First-principles data

At the PBEsol level, Ni at the Co position (Ni$_{Co}$) (next to 2 Co, 2 Pt and 6 Si) in monoclinic Co$_{2}$PtPdSi$_{4}$ (cobalt platinum palladium silicide) (Pm) (site fraction 1/8) shows an average DOS within approximately ±0.4 eV of the Fermi level of 0.274 states/eV per atom.
At the PBEsol level, Sn2Si4C3Ge3 (Cm) shows an average DOS within approximately ±0.4 eV of the Fermi level of 0.224 states/eV per atom.
According to PBE, monoclinic YHf intermetallic (C2/m) has an average DOS within approximately ±0.4 eV of the Fermi level of 1.182 states/eV per atom.
At the vdW-DF-cx level, cubic PdCd$_{3}$ intermetallic (Pm$\bar{3}$m) shows an average DOS within approximately ±0.4 eV of the Fermi level of 0.320 states/eV per atom.